Computed values

Cs₂NpO₂S₂ (space group C2/m) was studied in r2SCAN+rVV10, where its distance to the next valence band of its spin equals 0.03 eV.